First-principles data

OFR2 run on WTi₂C₂ [R3m, no. 160] finished: V/N = 12 A^3/atom
r2SCAN run on Pt₂Ti [I4/mmm, no. 139], in the HfPt₂ lattice finished: electronic density of states near the Fermi level (within about 0.2 eV) = 0.696 states/eV per atom, average Fermi velocity = 2.975 10⁵ m/s, direction-averaged ωp = 4.025 eV, basal-plane Drude plasma energy ħω_p = 4.332 eV, intraband plasma energy for polarisation parallel to the c axis = 3.329 eV, direction-averaged ρλ = 14.00 10⁻¹⁶ Ω m²